{"formula": "hcp Tm", "sg": "P6₃/mmc", "xc": "r²SCAN+D3", "remark": "4f moments left out", "spin moment at the Tm site [μ_B]": 0.33, "experimental value": "ordered moment = 7 μB (hexagonal, for Tm, neutron diffraction)"}